r²SCAN gives Hf2ZrSn (space group Cmcm) (remark: metallic, and in good metals electrons carry most of the heat) a Pugh ratio (K/G) of 1.93, a longitudinal wave velocity of 4.20 km s⁻¹, a transverse wave speed cT of 2.32 km s⁻¹, an average speed of sound of 2.59 km s⁻¹, a θD of 272 K and a theoretical minimum κL of 0.61 W m-1 K-1.

r²SCAN gives MnAsSe (space group #31) (remark: metallic, and in good metals electrons carry most of the heat) a Pugh ratio (K/G) of 1.85, a longitudinal wave velocity of 4.31 km s⁻¹, a transverse wave speed cT of 2.42 km s⁻¹, an average speed of sound of 2.69 km s⁻¹, a θD of 292 K and a theoretical minimum κL of 0.68 W m-1 K-1.

r²SCAN predicts that SrRuF6 (space group #5) has a Pugh ratio (K/G) of 2.40, a longitudinal wave velocity of 4.05 km s⁻¹, a transverse wave speed cT of 2.09 km s⁻¹, an average speed of sound of 2.34 km s⁻¹, a θD of 279 K and a theoretical minimum κL of 0.73 W m-1 K-1.

r2SCAN+rVV10 predicts that LiGdTe2 (space group R-3m) has a Pugh ratio (K/G) of 1.69, a longitudinal wave velocity of 3.26 km s⁻¹, a transverse wave speed cT of 1.88 km s⁻¹, an average speed of sound of 2.08 km s⁻¹, a θD of 202 K and a theoretical minimum κL of 0.41 W m-1 K-1.